compound, case, method, change in SiF height from 0 to 113.58 fs [Å]
"Si(111), with one Cl on each top Si atom, then modified (Cl replaced by F: 5.2 per nm²)", "recoil ejection of SiF from the surface, kick along the outward normal to the group SiF as a whole, which has 3 Si-Si bonds to the surface and whose Si lies 2.06 Å below the highest atom, 1.15 nm² cell at 0 K, one trajectory after a recoil of 7.684 eV", r²SCAN molecular dynamics, 3.55